Simulation summary

crystal & space group & functional & energy of formation [eV/atom] \\
\hline
Ge11Sn & C222, #21 & PET-OMat-S (machine-learned potential) & 0.02 \\